* Pt_6 cluster on β-Si3N4(10-10) with 4.5 NH2 and 4.5 NH groups per nm², lowest-lying isomer found, unreacted with the support: r²SCAN+rVV10 (remark: this method missed its lab check; an atom lies within the surface; a lower flat form between the capping groups may have been missed; rests on an intact structure that is metastable against reacting with the surface; the flat form isn't level) binding energy per atom against isolated adatoms (positive if bound) 1.61 eV
* Zn ad-cluster of 6 atoms on Al(111), lowest-lying isomer found, unreacted with the support: DFT (PBEsol) (remark: the same calculation in r2SCAN+rVV10 missed its lab check; a larger cell may hold a lower, longer shape) binding energy per atom against isolated adatoms (positive if bound) 0.38 eV, energy to detach one atom as an isolated adatom 0.49 eV, energy per atom relative to the bulk metal 0.24 eV, binding energy per atom against free atoms (positive if bound) 1.34 eV, energy to split into adsorbed clusters of 4 and 2 atoms 0.67 eV, energy to split into adsorbed clusters of 3 and 3 atoms 0.71 eV
* Pd ad-cluster of 2 atoms on Ag(111), lowest-lying isomer found, unreacted with the support: r²SCAN+rVV10 (remark: this method missed its lab check) binding energy per atom against isolated adatoms (positive if bound) 0.21 eV, energy to detach one atom as an isolated adatom 0.43 eV, binding energy per atom against free atoms (positive if bound) 3.28 eV
* Sn ad-cluster of 3 atoms on Ir(111), lowest-lying isomer found, unreacted with the support: r²SCAN+rVV10 (remark: this method missed its lab check) binding energy per atom against isolated adatoms (positive if bound) 0.05 eV, energy to detach one atom as an isolated adatom 0.07 eV, binding energy per atom against free atoms (positive if bound) 5.01 eV
* Bi_2 cluster on Mo(110) with a 1/2 ML (2×1) O overlayer in threefold hollows, lowest-lying isomer found, unreacted with the support: r²SCAN+rVV10 (remark: this method missed its lab check) binding energy per atom against isolated adatoms (positive if bound) -0.03 eV, energy to detach one atom as an isolated adatom -0.06 eV, binding energy per atom against free atoms (positive if bound) 2.88 eV
* In4 on θ-TaN(0001) terminated by a full NH layer in place of the next N, lowest-lying isomer found, unreacted with the support: RPBE (remark: the same calculation in r2SCAN+rVV10 missed its lab check; a cluster changed between flat and heaped in this method; an idealized termination) binding energy per atom against isolated adatoms (positive if bound) -0.21 eV, energy to detach one atom as an isolated adatom -0.27 eV, binding energy per atom against free atoms (positive if bound) 0.97 eV, energy to split into adsorbed clusters of 2 and 2 atoms -0.31 eV
* adsorbed antimony cluster of 6 atoms on clean TaC(100), lowest-lying isomer found, unreacted with the support: RPBE (remark: the same calculation in r2SCAN+rVV10 missed its lab check) binding energy per atom against isolated adatoms (positive if bound) -0.19 eV, energy to detach one atom as an isolated adatom -0.29 eV, binding energy per atom against free atoms (positive if bound) 2.43 eV, energy to split into adsorbed clusters of 4 and 2 atoms 0.27 eV, energy to split into adsorbed clusters of 3 and 3 atoms 0.44 eV
* Ru_3 cluster on H-terminated 4H-SiC(0001) (one H per top-layer Si atom), lowest-energy configuration found, surface reaction allowed: r²SCAN+rVV10 (remark: this method missed its lab check; it reacts with the surface, and a lower structure may well be missing) binding energy per atom against isolated adatoms (positive if bound) 0.65 eV
* Zn6 cluster adsorbed on monolayer MoS2, lowest-lying isomer found, unreacted with the support: r²SCAN+rVV10 (remark: this method missed its lab check; a larger cell may hold a lower, longer shape) binding energy per atom against isolated adatoms (positive if bound) 0.44 eV, energy to detach one atom as an isolated adatom 0.77 eV, energy per atom relative to the bulk metal 1.06 eV, binding energy per atom against free atoms (positive if bound) 0.63 eV, energy to split into adsorbed clusters of 4 and 2 atoms 1.08 eV, energy to split into adsorbed clusters of 3 and 3 atoms 0.91 eV
* 3-atom manganese cluster on oxygen-covered Ru(0001) (1/4 monolayer, hcp hollows, 2×2), lowest-lying isomer found, unreacted with the support: DFT (PBEsol) (remark: the same calculation in r2SCAN+rVV10 missed its lab check; rests on an intact structure that is metastable against reacting with the surface) binding energy per atom against isolated adatoms (positive if bound) 0.35 eV, energy to detach one atom as an isolated adatom 0.59 eV, binding energy per atom against free atoms (positive if bound) 3.83 eV
* Mn2 cluster adsorbed on monolayer MoSe2, lowest-lying isomer found, unreacted with the support: rev-vdW-DF2 (remark: the same calculation in r2SCAN+rVV10 missed its lab check; rests on an intact structure that is metastable against reacting with the surface) binding energy per atom against isolated adatoms (positive if bound) 0.40 eV, energy to detach one atom as an isolated adatom 0.79 eV, binding energy per atom against free atoms (positive if bound) 1.13 eV
* adsorbed rhodium cluster of 3 atoms on clean monoclinic WO3(001), lowest-lying isomer found, unreacted with the support: rev-vdW-DF2 (remark: the same calculation in r2SCAN+rVV10 missed its lab check; the flat form isn't level) binding energy per atom against isolated adatoms (positive if bound) 0.37 eV, energy per atom relative to the bulk metal 2.36 eV, binding energy per atom against free atoms (positive if bound) 3.75 eV
* 2-atom Zn cluster on TiN(111) terminated by a complete F layer at the positions of the next N layer, lowest-lying isomer found, unreacted with the support: RPBE (remark: the same calculation in r2SCAN+rVV10 missed its lab check; an idealized termination) binding energy per atom against isolated adatoms (positive if bound) -0.01 eV, energy to detach one atom as an isolated adatom -0.01 eV, energy per atom relative to the bulk metal 0.72 eV, binding energy per atom against free atoms (positive if bound) 0.02 eV
* adsorbed iridium cluster of 6 atoms on clean monoclinic ZrO2(-111), lowest-lying isomer found, unreacted with the support: r²SCAN+rVV10 (remark: this method missed its lab check; rests on an intact structure that is metastable against reacting with the surface; the program warned about an electronic state) binding energy per atom against isolated adatoms (positive if bound) 2.02 eV, energy to detach one atom as an isolated adatom 2.25 eV, energy to split into adsorbed clusters of 4 and 2 atoms 2.65 eV, energy to split into adsorbed clusters of 3 and 3 atoms 2.57 eV
* a 2-atom In cluster on Si(111), with one CH3 on each top Si atom, lowest form found, unreacted with the surface: DFT (PBEsol) (remark: the same calculation in r2SCAN+rVV10 missed its lab check) binding energy per atom against isolated adatoms (positive if bound) 0.67 eV, energy to detach one atom as an isolated adatom 1.33 eV, binding energy per atom against free atoms (positive if bound) 0.89 eV
* supported Sn_5 cluster on 1L HfS2 (1T polytype), lowest-lying isomer found, unreacted with the support: DFT (PBEsol) (remark: the same calculation in r2SCAN+rVV10 missed its lab check) binding energy per atom against isolated adatoms (positive if bound) 0.20 eV, energy to detach one atom as an isolated adatom 0.09 eV, energy to split into adsorbed clusters of 3 and 2 atoms 1.17 eV
* Fe_6/α-cristobalite SiO2(101) with 4.9 single Si–OH groups per nm², lowest-lying isomer found, unreacted with the support: rev-vdW-DF2 (remark: the same calculation in r2SCAN+rVV10 missed its lab check; may include a change of the surface itself; rests on an intact structure that is metastable against reacting with the surface) binding energy per atom against isolated adatoms (positive if bound) 2.16 eV, energy to detach one atom as an isolated adatom 2.95 eV, energy per atom relative to the bulk metal 2.21 eV, binding energy per atom against free atoms (positive if bound) 2.82 eV, energy to split into adsorbed clusters of 4 and 2 atoms 3.56 eV, energy to split into adsorbed clusters of 3 and 3 atoms 4.42 eV
* Zn ad-cluster of 6 atoms on Ti(0001), lowest-lying isomer found, unreacted with the support: r²SCAN+rVV10 (remark: this method missed its lab check; a larger cell may hold a lower, longer shape; the slab's magnetism may be an artefact) binding energy per atom against isolated adatoms (positive if bound) 0.24 eV, energy to detach one atom as an isolated adatom 0.40 eV, energy per atom relative to the bulk metal -0.26 eV, binding energy per atom against free atoms (positive if bound) 1.95 eV, energy to split into adsorbed clusters of 4 and 2 atoms 0.60 eV, energy to split into adsorbed clusters of 3 and 3 atoms 0.48 eV
* 2-atom Ta cluster on bare C54 TiSi2, (001) face, lowest-energy configuration found, surface reaction allowed: DFT (PBEsol) (remark: the same calculation in r2SCAN+rVV10 missed its lab check; may include a change of the surface itself; it reacts with the surface, and a lower structure may well be missing; the thin slab distorts; the surface is metastable, as it has a lower form) binding energy per atom against isolated adatoms (positive if bound) -0.53 eV, energy per atom relative to the bulk metal 0.09 eV, binding energy per atom against free atoms (positive if bound) 8.84 eV
* supported bismuth cluster of 2 atoms on uncovered CoSi2(111) (Si-Co-Si trilayer-terminated), lowest-lying isomer found, unreacted with the support: RPBE (remark: the same calculation in r2SCAN+rVV10 missed its lab check) binding energy per atom against isolated adatoms (positive if bound) -0.34 eV, energy to detach one atom as an isolated adatom -0.68 eV, binding energy per atom against free atoms (positive if bound) 2.78 eV
* Mg_3 cluster on an h-BN monolayer, lowest-lying isomer found, unreacted with the support: rev-vdW-DF2 (remark: the same calculation in r2SCAN+rVV10 missed its lab check) binding energy per atom against isolated adatoms (positive if bound) 0.11 eV, energy to detach one atom as an isolated adatom 0.26 eV, energy per atom relative to the bulk metal 1.12 eV, binding energy per atom against free atoms (positive if bound) 0.26 eV
* Zn ad-cluster of 3 atoms on Ta(110), lowest-lying isomer found, unreacted with the support: RPBE (remark: the same calculation in r2SCAN+rVV10 missed its lab check) binding energy per atom against isolated adatoms (positive if bound) 0.00 eV, energy to detach one atom as an isolated adatom 0.04 eV, energy per atom relative to the bulk metal -0.44 eV, binding energy per atom against free atoms (positive if bound) 1.19 eV
* Ni_4 cluster on W(110) with a 1/2 ML (2×1) O overlayer in threefold hollows, lowest-lying isomer found, unreacted with the support: RPBE (remark: the same calculation in r2SCAN+rVV10 missed its lab check; a larger cell may hold a lower, longer shape; rests on an intact structure that is metastable against reacting with the surface; a cluster reacted with the surface in this method) binding energy per atom against isolated adatoms (positive if bound) -0.03 eV, energy to detach one atom as an isolated adatom -0.56 eV, energy per atom relative to the bulk metal 0.74 eV, binding energy per atom against free atoms (positive if bound) 3.39 eV, energy to split into adsorbed clusters of 2 and 2 atoms -0.44 eV
* adsorbed magnesium cluster of 4 atoms on clean ZrN(100), lowest-lying isomer found, unreacted with the support: DFT (PBEsol) (remark: the same calculation in r2SCAN+rVV10 missed its lab check) binding energy per atom against isolated adatoms (positive if bound) 0.47 eV, energy to detach one atom as an isolated adatom 0.93 eV, energy per atom relative to the bulk metal 0.18 eV, binding energy per atom against free atoms (positive if bound) 1.54 eV, energy to split into adsorbed clusters of 2 and 2 atoms 1.02 eV